Computed values

Formula & Symmetry & System & Method & Energy of cleavage [J/m2] \\
\hline
CdI2-type MgI2 & P-3m1 & sheet, 2 layers & CHGNet 0.3.0+D3(BJ) (machine-learned potential) & 0.27 \\